Simulation summary

GGA-PBEsol predicts that the (110) surface of ordered NaBr0.5Cl0.5 in P4/mmm (thickness t = 11.5 Å) has a surface energy of 0.1 J/m2.
HSE06@PBE gives a neutral Ge-on-Sn antisite in SnGeO4 in Pnc2 (24-atom cell) a computed widest gap near the Fermi level of 2.777 eV and a computed gap between filled and empty levels of 2.777 eV.
MS2 predicts that the (11-20) surface of TiTaSi2 in P-6m2 (thickness t = 5.8 Å) (remark: doubtful: it includes the strain energy of another functional's geometry) has a surface energy of 2.1 J/m2.
PBEsol+D3 gives Cl_S (5-fold site) in Sr2SnS4 in Ama2 (12.5% Cl doping) a net spin moment of the cell of 0.957 μB and a largest spin moment on one atom of 0.177 μB.
GGA-PBE gives the (10-10) surface of NiPt in R-3m (thickness t = 3.9 Å) a net magnetic moment of 0.6 μB/atom.
GGA-PBEsol gives Al_Ge (next to 2 S and 1 Se) in a sheet of ordered GeS0.5Se0.5 (25% Al doping) a height between the outermost atoms of 2.543 Å, a mean distance from the doped site to its 3 nearest neighbours of 2.419 Å and a change in area per atom of -1.162 %.
DFT-LDA gives Mg2CdHg2S5 in I-4m2 an elastic Debye temperature of 215.7 K.
r²SCAN+SOC predicts that Sb_Mo in VMoN2 in P-6m2 (substituted fraction x = 1/8) (remark: doubtful: the average over energy may be far from the value at the Fermi level itself, and can even change the other way) has a density of states within about 0.4 eV of the Fermi level of 0.499 states/eV per atom.